With r2SCAN+rVV10, we obtain for cubic Ag1 Te2 (space group Pa-3) a volume of 28.1 Å³ per atom.
With DFT-PBEsol, we obtain for hexagonal B1 Be1 Sc1 (space group P63/mmc) a volume of 11.3 Å³ per atom.
With DFT-r2SCAN, we obtain for rhombohedral Ge1 O6 Pb1 Ti2 (space group R3) a volume of 14.8 Å³ per atom.
With DFT-r2SCAN, we obtain for orthorhombic Ca3 O8 Sc4 (space group Cmcm) a volume of 12.0 Å³ per atom.
With DFT-HSE06, we obtain for Mg12Se2S21 (space group P3) a volume of 19.4 Å³ per atom.
With DFT-HSE06, we obtain for monoclinic In3 O9 V1 Zn2 (space group Cm) a volume of 11.8 Å³ per atom.
With DFT-PBEsol, we obtain for orthorhombic B1 C1 Mo2 (space group Cmcm) a volume of 10.2 Å³ per atom.
Calculations on cubic Mg1 Mo1 O6 Pb2 (space group Fm-3m) with r2SCAN+U yield a volume of 12.6 Å³ per atom.
Calculations on monoclinic Cs1 Ge3 Hf3 O16 Rb2 Ta1 (space group Cm) with r2SCANh yield a volume of 21.0 Å³ per atom.
Calculations on orthorhombic Bi1 O3 Y1 (space group Pnma) with HSE06+D3 yield a volume of 13.7 Å³ per atom.
Calculations on trigonal Al1 As2 Ge1 Li1 Si6 (space group P3m1) with DFT-r2SCAN yield a volume of 21.1 Å³ per atom.
With r2SCAN+U, we obtain for triclinic Cu1 O4 W1 (space group P-1) a volume of 14.0 Å³ per atom.